Computed values

Li2ZrN2 [P-3m1], -1.5% uniaxial strain along [11-20] by PET-OMat-S+D3(BJ) (machine-learned potential) → strain energy per atom 2.498 meV per atom, tension-positive uniaxial stress -5.460 GPa
hexagonal ordered Si0.25Ge0.75 [P-6m2], +2% axial strain in the [1-100] direction by AM05 → strain energy per atom 3.703 meV per atom, tension-positive uniaxial stress 2.663 GPa
orthorhombic ordered W0.75Mo0.25Se2 [Pmm2], under biaxial strain of -1.5% in the (010) plane by GFN1-xTB (tight binding) → strain energy per atom 5.087 meV per atom, average in-plane stress (tensile positive) -2.964 GPa
orthorhombic IrWO5 [Amm2], under biaxial strain of -0.8% in the (001) plane by MACE-MPA-0 (machine-learned potential) → strain energy per atom 2.559 meV per atom, average in-plane stress (tensile positive) -3.811 GPa
monoclinic ordered Al1.5Ga0.5O3 [Cm], under biaxial strain of +1.5% in the (010) plane by DFT-r2SCAN → strain energy per atom 5.841 meV per atom, average in-plane stress (tensile positive) 6.338 GPa
orthorhombic iron diboride [Pnma], under biaxial strain of +1% in the (010) plane by DFT-PBEsol → strain energy per atom 2.991 meV per atom, average in-plane stress (tensile positive) 6.811 GPa
orthorhombic Mg2ZnO3 [Immm], biaxially strained by +2% in the (010) plane, cell otherwise fixed by DFT-PBE → strain energy per atom 7.698 meV per atom, average in-plane stress (tensile positive) 6.301 GPa
monoclinic ordered W0.25Mo0.75 [P2/m], under biaxial strain of -3% in the (001) plane by EAM (force field) → strain energy per atom 44.70 meV per atom, average in-plane stress (tensile positive) -15.48 GPa
monoclinic TaWCSi [C2/m], under biaxial strain of +2.4% in the (001) plane by MACE-MPA-0 (machine-learned potential) → strain energy per atom 18.70 meV per atom, average in-plane stress (tensile positive) 9.266 GPa
h-boron nitride [P63/mmc], +3% axial strain in the [1-100] direction by DFT (LDA) → strain energy per atom 20.38 meV per atom, tension-positive uniaxial stress 24.43 GPa
Hf2ZrTaSe8, sheet, uniaxial strain of +1% in the sheet plane, transverse to the shortest primitive vector, no Poisson relaxation by PET-OMat-S (machine-learned potential) → strain energy per atom 0.818 meV per atom, 2D uniaxial stress σ (positive in tension) 0.650 N/m
cubic AlB3As4 [P-43m], biaxially strained by -4.5% in the (001) plane, cell otherwise fixed by MACE-MPA-0 (machine-learned potential) → strain energy per atom 54.16 meV per atom, average in-plane stress (tensile positive) -14.07 GPa
ordered PbS0.5Se0.5, sheet, εxx = +4%, other strain components zero, x ∥ shortest lattice vector by DFT-PBEsol → strain energy per atom 10.93 meV per atom, 2D uniaxial stress σ (positive in tension) 1.872 N/m
CuPt-ordered GaP0.5As0.5, under biaxial strain of +0.75% in the (0001) plane by PET-MAD-S 1.6 (machine-learned potential) → strain energy per atom 1.194 meV per atom, average in-plane stress (tensile positive) 1.183 GPa
monoclinic Ge3Sb2S3Te3 [Cm], under biaxial strain of -0.75% in the (100) plane by SevenNet-l3i5 (machine-learned potential) → strain energy per atom 0.534 meV per atom, average in-plane stress (tensile positive) -0.398 GPa
monoclinic ordered Hf0.25Ti0.75O2 [C2/m], under biaxial strain of +1.2% in the (001) plane by DFT-PBEsol → strain energy per atom 3.107 meV per atom, average in-plane stress (tensile positive) 3.855 GPa
Si9Ge3N16 [P1], -1% biaxial strain in the (100) plane by PET-OMat-S (machine-learned potential) → strain energy per atom 3.041 meV per atom, average in-plane stress (tensile positive) -4.392 GPa
monoclinic ordered Hf0.5Ti0.5Ge0.5Si1.5 [C2], biaxially strained by +2.4% in the (001) plane, cell otherwise fixed by PET-MAD-S 1.6 (machine-learned potential) → strain energy per atom 14.64 meV per atom, average in-plane stress (tensile positive) 5.915 GPa
orthorhombic Ca3CdO4 [Cmmm], -1% axial strain in the [100] direction by DFT-PBEsol → strain energy per atom 0.811 meV per atom, tension-positive uniaxial stress -1.753 GPa
monoclinic Ge9SnSi2 [Cm], +3% axial strain in the [010] direction by PET-OMat-S (machine-learned potential) → strain energy per atom 6.511 meV per atom, tension-positive uniaxial stress 2.885 GPa
orthorhombic ordered Ba0.5Sr0.5RuO3 [Amm2], biaxially strained by +1% in the (010) plane, cell otherwise fixed by SevenNet-l3i5 (machine-learned potential) → strain energy per atom 2.509 meV per atom, average in-plane stress (tensile positive) 3.006 GPa
TaNbP4 [Cm], +1.2% uniaxial strain along [100] by WC → strain energy per atom 2.509 meV per atom, tension-positive uniaxial stress 4.188 GPa
cubic ordered Zn0.25Cd0.75O [P-43m], under biaxial strain of +0.5% in the (111) plane by PET-OMat-S (machine-learned potential) → strain energy per atom 0.357 meV per atom, average in-plane stress (tensile positive) 0.749 GPa
orthorhombic Mg2CrMoO8 [Amm2], -2.25% axial strain in the [100] direction by LDA+U → strain energy per atom 1.650 meV per atom, tension-positive uniaxial stress -1.956 GPa
orthorhombic ordered TiNb0.5Ta0.5Si2 [Pmmm], under biaxial strain of -1.6% in the (010) plane by DFT-PBE → strain energy per atom 9.808 meV per atom, average in-plane stress (tensile positive) -6.259 GPa
trigonal ordered Ge0.625Si0.375 [P3m1], under biaxial strain of +1.2% in the (0001) plane by Tersoff (force field) → strain energy per atom 3.736 meV per atom, average in-plane stress (tensile positive) 2.267 GPa
orthorhombic zirconium diarsenide [Pnma], under biaxial strain of +3% in the (100) plane by PET-OMAD-S (machine-learned potential) → strain energy per atom 21.92 meV per atom, average in-plane stress (tensile positive) 6.031 GPa
ZrHfGeN [R3m], +3% uniaxial strain along [0001] by PET-OMat-S (machine-learned potential) → strain energy per atom 4.619 meV per atom, tension-positive uniaxial stress 2.918 GPa
orthorhombic In4O4SSe [Pmmm], biaxially strained by +2% in the (001) plane, cell otherwise fixed by DFT-PBEsol → strain energy per atom 9.700 meV per atom, average in-plane stress (tensile positive) 4.513 GPa
monoclinic Sc2In2AlGaN6 [Pm], biaxially strained by +1% in the (010) plane, cell otherwise fixed by DFT-PBE → strain energy per atom 2.956 meV per atom, average in-plane stress (tensile positive) 4.365 GPa
rutile tin(IV) oxide [P42/mnm], biaxially strained by +2.4% in the (110) plane, cell otherwise fixed by HSEsol (remark: doubtful: it includes the strain energy of another functional's geometry) → strain energy per atom 46.69 meV per atom
rhombohedral ordered HgSe0.25Te0.75 [R3m], under biaxial strain of -3% in the (0001) plane by Stillinger-Weber (force field) → strain energy per atom 13.32 meV per atom, average in-plane stress (tensile positive) -2.200 GPa